ZnBeO2 in No. 156, Li substitutional on Zn (LiZn), site fraction 1/9 by PBEsol+D3 (remark: doubtful) → M_tot per cell 0.163 μB, max. atomic spin moment m_s 0.019 μB
Al3InN4 in Pm-3m, C substituting for N (next to 6 Al), 12.5% C by r²SCAN+D3(BJ) (remark: doubtful: the moment doesn't fit the electron count, so bands are partly filled on this k-mesh) → M_tot per cell 0.763 μB, max. atomic spin moment m_s 0.146 μB
SnHfSiGeO8 in No. 44, Bi substitutional on Sn (BiSn), site fraction 1/4 by DFT-PBEsol (remark: doubtful) → M_tot per cell 0.924 μB
Pb3ZrTi2O9 in P4mm, Fe substituting for Ti (site 2 of 2), 1 in 4 by DFT-PBE (remark: doubtful) → M_tot per cell 2.001 μB, max. atomic spin moment m_s 1.568 μB
Al5GaP6 in No. 8, neutral missing Al atom (VAl) (site 2 of 5), calculated in a cell of 36 atoms by DFT (r2SCAN) → M_tot per cell 3 μB, max. atomic spin moment m_s 0.292 μB
α-lithium gallate, neutral Li antisite on the Ga site (LiGa), calculated in a cell of 28 atoms by DFT-PBE → M_tot per cell 2 μB, max. atomic spin moment m_s 0.143 μB
InAlGa2O6 in R3, Cd substituting for In, 1 in 4 by vdW-DF-cx → M_tot per cell 1 μB, max. atomic spin moment m_s 0.103 μB
MnK2S2 in No. 72, Ba substitutional on K (BaK), doped with 25% barium by DFT-PBE → M_tot per cell 9 μB, max. atomic spin moment m_s 3.795 μB
LiInO2 (lithium indium oxide) in No. 129, neutral Li antisite on the In site (LiIn), (001) biaxial strain ε = +1.5% (indexed on the ordered crystal's axes), 32 atoms per cell by PBEsol+D3 → M_tot per cell 2 μB, max. atomic spin moment m_s 0.409 μB
ordered Sc0.5In0.5N in No. 166, neutral missing In atom (VIn), calculated in a cell of 28 atoms by DFT-PBEsol (remark: doubtful) → M_tot per cell 0.267 μB, max. atomic spin moment m_s 0.030 μB
W2NiLi2O8 in No. 2, neutral missing O atom (VO) (next to 2 Li, 1 Ni and 1 W), calculated in a cell of 26 atoms by revPBE (remark: doubtful: the moment doesn't fit the electron count, so bands are partly filled on this k-mesh) → M_tot per cell 3.318 μB, max. atomic spin moment m_s 1.373 μB
Ba2CaWO6 (barium calcium tungstate) in No. 87, neutral missing O atom (VO) (6-fold site), calculated in a cell of 30 atoms by DFT-PBEsol (remark: doubtful) → M_tot per cell 0.311 μB, max. atomic spin moment m_s 0.063 μB